Computed values

Formula & Symmetry & Case & Theory & Result \\
\hline
H-lanthanum borate(11$\bar{1}$) & - & terminated by O over O and O, from the bulk band edges & DFT-HSE06 & ionization energy 7.0 eV \\
tetragonal AgZn$_2$InS$_4$(101) & I$\bar{4}$2m & terminated by half a layer of Ag over S & DFT-r2SCAN & mean of the two principal surface stresses (tension positive) -0.1 N/m \\